## CuCdAlTe3 (space group C2221, orthorhombic)
HSE results
magnetization M: 0.0 μB per atom

## Mg2GeSiN4 (space group I-42m, tetragonal)
HSE results
magnetization M: 0.0 μB per atom

## Mo2SbS2 (space group P21/m, monoclinic)
GGA-PBEsol results
magnetization M: 0.0 μB per atom

## ZrNF (zirconium nitride fluoride) (space group P21/m, monoclinic)
optB86b-vdW results
magnetization M: 0.0 μB per atom

## Ir4Cu2B3 (space group Amm2, orthorhombic)
r²SCAN results
magnetization M: 0.0 μB per atom

## Y5Al3 (space group P63/mcm, hexagonal)
r2SCAN+rVV10 results
remark: the magnetic order is undecided
magnetization M: 0.0 μB per atom

## Sc3Zr2N5 (space group C2/m, monoclinic)
r²SCAN results
magnetization M: 0.0 μB per atom

## TaVSi4 (space group P2, monoclinic)
r²SCAN results
magnetization M: 0.0 μB per atom